hybrid DFT (HSE06) predicts that N on O's site in amorphous InGaZnO4 (cooled at 3 K/ps) (mean over 3 sites with 1 In + 1 Ga + 2 Zn around the defect's anion, Fermi level at the conduction band minimum, against ½N2 and ½O2) (remark: a learned potential made the glass; not checked against measurements, and a related check on crystals missed) has a formation energy at charge -1 of 3.73 eV.
rev-vdW-DF2 predicts that Co(CH3CH(CH3)NCHCHNC(CH3)CH3)(iPr-dad) adsorbed on Al/Co-terminated CoAl(110) (iPr-dad: 1,4-diisopropyl-1,4-diazabutadiene) (remark: this method missed its lab check; the program warned about an electronic state) has an E_f (vs. Co(s), CH4(g), NH3(g), H2(g)) of 12.51 eV.
r2SCAN+rVV10//rev-vdW-DF2 gives SiH3_ads on cobalt (0001) (remark: the same calculation in rev-vdW-DF2 missed its lab check) an E_f (vs. SiH4(g), H2(g)) of -1.66 eV.
HSE06 (relaxed in HSE06) gives O_i defect in amorphous In-Ga oxide, cation ratio In:Ga = 2:1 (at a site where it rests at charge 0 as a peroxide ion, with O bonded to Ga at 2.02 Å, Ga at 2.02 Å, In at 2.30 Å, and O bonded to In at 2.20 Å, In at 2.21 Å, Fermi level at the conduction band minimum, against ½O2) (remark: a learned potential made the glass; not checked against measurements, and a related check on crystals missed; one site in one model) a formation energy at charge 0 of 0.91 eV, a formation energy at charge -1 of 0.61 eV and a formation energy at charge -2 of -0.60 eV.
HISS gives Cl on O's site in amorphous Ga2O3 (at an O site originally bonded to Ga at 1.81 Å, Ga at 1.89 Å, Ga at 1.90 Å, Fermi level at the conduction band minimum, against ½Cl2 and ½O2) (remark: a learned potential made the glass; not checked against measurements; one site in one model) a formation energy at charge +1 of 3.94 eV.
hybrid DFT (HSE06) gives interstitial hydrogen near the interface between amorphous Al2O3 and the underlying amorphous InGa3Zn2O8 (0.1 Å into the amorphous InGa3Zn2O8 from interface 2, bonded to 1 O at charge +1, bonded to 1 Ga + 1 In at charge -1, Fermi level at the VBM of amorphous InGa3Zn2O8, against H2 molecules) (remark: one site in one model; includes a wider rearrangement of the stack; not checked against measurements) a formation energy of the defect with charge q = +1 of -3.54 eV.
RPBE//rev-vdW-DF2 predicts that adsorbed Co(CO)(NO) on CoSi(100) (mixed Co/Si termination, 15.4 Si/nm² preadsorbed) (1.17 nm² cell) (remark: the same calculation in rev-vdW-DF2 missed its lab check on clean surfaces; the surface itself rearranges; the layer rearranges into a higher form than its reference, and a lower one may exist) has an E_f [Co(s)/CH4(g)/H2O(g)/NH3(g)/H2(g) references] of 3.94 eV and an E_ads − E_ads(clean surface), positive if weaker of 0.44 eV.
DD-PBE0 gives nitrogen substituting for oxygen in amorphous indium gallium oxide with In:Ga = 3:1 (at an O site originally bonded to In at 2.06 Å, In at 2.07 Å, In at 2.10 Å, Fermi level at the conduction band minimum, against ½N2 and ½O2) (remark: a learned potential made the glass; not checked against measurements, and a related check on crystals missed; one site in one model) a formation energy at charge +1 of 5.37 eV and a formation energy at charge -1 of 4.62 eV.
RPBE//rev-vdW-DF2 predicts that MoCl(ads) on Mo3Si(110) with Si termination (remark: the same calculation in rev-vdW-DF2 missed its lab check) has a ΔEf (vs. Mo(s), HCl(g), H2(g)) of -0.65 eV.
DFT (r2SCAN) gives interstitial hydrogen near the interface between amorphous SiO2 and the underlying amorphous InGaZnO4 (0.3 Å into the amorphous SiO2 from interface 2, bonded to 1 O at charge +1, bonded to 1 In + 1 Zn at charge -1, Fermi level at the VBM of amorphous InGaZnO4, against H2 molecules) (remark: one site in one model; its depth differs with its charge; not checked against measurements) a formation energy of the defect with charge q = +1 of -2.14 eV.
RPBE//rev-vdW-DF2 gives CF2CCHC(CF2)O on Al-terminated θ-CuAl2(001) (remark: the same calculation in rev-vdW-DF2 missed its lab check; some starts fell apart, so it may be short-lived) an E_f (vs. H2O(g), CH4(g), HF(g), H2(g)) of 9.69 eV.
optB88-vdW//rev-vdW-DF2 predicts that OH* on Co/Si-terminated CoSi2(110) (remark: the same calculation in rev-vdW-DF2 missed its lab check) has an E_f (vs. H2O(g), H2(g)) of -1.07 eV.